## SnO2-ZnO-In2O3 glass (35 mol% ZnO and 9.3 mol% In2O3, balance SnO2)
r2SCAN with HSE06's shift results
remark: a learned potential made the glass
refractive index at a wavelength of 633 nm: 2.069